DFT results

orthorhombic AlB5N6 (No. 38) / optB88-vdW / calculated bandgap: 2.62 eV
trigonal ZrTe2 (No. 164), ε_biax = -2% in the (0001) plane / LDA (remark: without LO-TO splitting) / highest Γ-point phonon frequency: 230 cm^-1